We ran optB88-vdW//rev-vdW-DF2 on the reaction Ru(C6H6)(chd)(g) → Ru(s) + 2 C6H6(g) + H2(g) (chd: 1,3-cyclohexadiene) (remark: this method missed its lab check, putting depositions too far uphill) and found that its electronic reaction energy is -1.18 eV, its reaction free energy with each gas at 1 bar (200 °C) is -2.71 eV, its reaction free energy with each gas at 1 bar (300 °C) is -2.98 eV and its reaction free energy with each gas at 1 bar (400 °C) is -3.25 eV.